Computed values

Calculations on SrBi2Nb2O9 (strontium bismuth niobate) (Cmc21) with revPBE+D3 (remark: the highest polar mode's) yield a zone-center transverse-optic mode frequency ωTO of 864 cm⁻¹.

Calculations on CdCl2 (R-3m) with r2SCAN0 (remark: the highest polar mode's) yield a zone-center transverse-optic mode frequency ωTO of 209 cm⁻¹.

Experiment gives CuCl (F-43m) a zone-centre TO phonon of 158 cm⁻¹ (zincblende, 40 K). Calculations on zincblende copper(I) chloride with vdW-DF3-opt2 yield a zone-center transverse-optic mode frequency ωTO of 152 cm⁻¹.

Experiment gives CaS (Fm-3m) a zone-centre TO phonon of 229 cm⁻¹. Calculations on rocksalt calcium sulfide with RPBE yield a zone-center transverse-optic mode frequency ωTO of 199 cm⁻¹.

In experiments on PbSe (Fm-3m), the zone-centre TO phonon is 5.4 meV (far-infrared reflection). Calculations on B1 lead selenide with vdW-DF2 (remark: negative for an imaginary frequency, so the structure is unstable in this method) yield a zone-center transverse-optic mode frequency ωTO of -23.3 cm⁻¹.

Calculations on BaFe12O19 (P63/mmc) with PBE+U (remark: the highest polar mode's) yield a zone-center transverse-optic mode frequency ωTO of 638 cm⁻¹.

Measurements on TlI (Pm-3m) find a zone-centre TO phonon of 52 cm⁻¹ (CsCl type). Calculations on CsCl-type TlI (Pm-3m) with LAK yield a zone-center transverse-optic mode frequency ωTO of 21.9 cm⁻¹.

In experiments on BeO (P63mc), the zone-centre TO phonon is 678 cm⁻¹ (wurtzite, A1, Raman spectroscopy). Calculations on wurtzite BeO (P63mc) with r2SCAN+D4 (remark: the highest polar mode's) yield a zone-center transverse-optic mode frequency ωTO of 744 cm⁻¹.